When a (010)-oriented surface of ordered Hg0.4Zn0.6S0.8Se0.2 (No. 44) (5.9 Å thick film) is calculated with DFT-LDA, the electron affinity is 4.3 eV.